Rh (Fm-3m) (in tension along [210], other stresses relaxed) was studied in DFT-r2SCAN, where its d(Rh–Rh) (most elongated Rh–Rh bond, tensile strain ε = 10%) equals 2.934 angstrom, its d(Rh–Rh) (most elongated Rh–Rh bond, tensile strain ε = 11.2%) equals 2.972 angstrom and its d(Rh–Rh) (most elongated Rh–Rh bond, tensile strain ε = 12.5%) equals 3.011 angstrom.